compound	case	functional	remark	E_sol (ref. bulk Mg) [eV]
an extra Mg atom in amorphous Ru46W28N26	relaxed from the largest voids, mean over sites	PBEsol on r2SCAN geometries	not checked against measurements; a learned potential made the glass; the glass settled further at some sites	-0.64